Tricarbonyl(cycloheptatriene)molybdenum adsorbed on a full inhibitor layer of butanal (bound by butanal → C4H7O* + ½ H2; 4.0 per nm²) on bare W(110) (1.48 nm² cell) was studied in transition-state theory on r2SCAN+rVV10 (remark: not checked against measurements; with estimated vibrations), where its base-10 logarithm of the rate constant for desorption of the intact molecule in s⁻¹ at 150 °C equals 12.4.

The reaction Hf(NMe2)4 → HfC8H24N4(H)* (in which the surface's O-H bond parts, with what it took from the surface in brackets; Hf(NMe2)4 = tetrakis(dimethylamido)hafnium) at a full inhibitor layer of (3-aminopropyl)triethoxysilane (bound by APTES + H* → SiC7H18NO2* + C2H6O; 1.7 per nm²), less one molecule per cell, on amorphous HfO2 with 6.7 OH per nm² (1.19 nm² cell) was studied in ωB97M-V//r2SCAN+rVV10 (remark: not checked against measurements; one patch of a glass that a learned potential made; the reference layer relaxed to a lower form), where its adsorbed-product state energy with respect to the isolated reactants equals -2.45 eV.

Within r2SCAN+rVV10, the reaction 4 PC8H18O3* → P2C16H34O5* + PC8H19O3* + PC8H17O3* + H2O* at a full inhibitor layer of octylphosphonic acid (bound by OctPO3H2 → PC8H18O3* + ½ H2; 5.0 per nm²) on bare TiN(100) (1.78 nm² cell) (remark: other bonds change too; the saddle may be that of another motion) is found to have a d_TS(P–O) of the bond cleaved in the reaction of 2.91 Å, a lower bound on the imaginary frequency of the transition state of 89 1/cm and a zero-point energy correction to the activation energy of -0.04 eV.

Within r2SCAN+rVV10, the reaction HfCp2Me2 → C12H15Hf* + H* (by C-H scission; HfCp2Me2 = bis(cyclopentadienyl)dimethylhafnium) at a full inhibitor layer of 3-hexyne (bound by hexyne → C6H9* + ½ H2; 3.2 per nm²), less one molecule per cell, on Ru (0001), bare (1.57 nm² cell) is found to have a net Bader charge of the reacting Ru atom at the TS of 0.10 e, a net Bader charge of the reacting C atom at the TS of -0.24 e and a net Bader charge of the reacting H atom at the TS of -0.02 e.

Within transition-state theory on optB88-vdW//r2SCAN+rVV10, HfCl4 adsorbed on a full inhibitor layer of (dimethylamino)dimethyl(octyl)silane (bound by SiMe2(nOct)(NMe2) + H* → SiC10H23* + C2H7N; 2.8 per nm²), less one molecule per cell, on amorphous SiO2 with 4.1 OH per nm² (1.45 nm² cell) (remark: not checked against measurements; one patch of a glass that a learned potential made; the reference layer relaxed to a lower form; the slab has a lower form; with estimated vibrations) is found to have an Arrhenius activation energy E_a,des for desorption of the intact molecule, T = 250 °C of 0.95 eV, a base-10 logarithm of the rate constant for desorption of the intact molecule in s⁻¹ at 150 °C of 6.2, a base-10 logarithm of the rate constant for desorption of the intact molecule in s⁻¹ at 250 °C of 8.4 and a base-10 logarithm of the rate constant for desorption of the intact molecule in s⁻¹ at 350 °C of 9.8.

The reaction Ru(EtCp)2 → Ru(EtCp)* + EtCp* (Ru(EtCp)2 = bis(ethylcyclopentadienyl)ruthenium) at a full inhibitor layer of 1,2-ethanedithiol (bound by ethanedithiol → C2H5S2* + ½ H2; 6.1 per nm²), less one molecule per cell, on bare Cu(111) (1.48 nm² cell, gas at 10 Pa) was studied in transition-state theory on rev-vdW-DF2//r2SCAN+rVV10 (remark: not checked against measurements; a surface atom is drawn up, over an unknown barrier; from a constrained structure, not a true saddle; the final products' energy is unknown; the reference layer relaxed to a lower form; with estimated vibrations), where its log10(net TOF / s⁻¹) at 150 °C, without competing reactions equals -33.4, its log10(net TOF / s⁻¹) at 250 °C, without competing reactions equals -27.1 and its log10(net TOF / s⁻¹) at 350 °C, without competing reactions equals -22.8.

The reaction Cl* + PH2(tBu) → PH(tBu)* + HCl (PH2(tBu) = (tert-butyl)phosphine) on Si0.5Ge0.5(100)(2×1) at 1 ML Cl coverage (one Cl on each dimer atom) (1.22 nm² cell, gas at 10 Pa) was studied in transition-state theory on rev-vdW-DF2//r2SCAN+rVV10 (remark: this method missed its lab check on sticking probabilities; a lower, reacted state exists; one random arrangement of the alloy), where its log10(net TOF / s⁻¹) at 150 °C, without competing reactions equals -6.1, its log10(net TOF / s⁻¹) at 250 °C, without competing reactions equals -4.9, its log10(net TOF / s⁻¹) at 350 °C, without competing reactions equals -4.1 and its log10(net TOF / s⁻¹) at 450 °C, without competing reactions equals -3.5.